rev-vdW-DF2 predicts that the (110) surface of fluorite-type Al2Cu (Fm-3m) (6.1 Å film) has a calculated energy gap of 0.0 eV. Experiment gives bulk Al2Cu (Al2Cu type, I4/mcm) a band gap of 0 eV (a metal, no gap).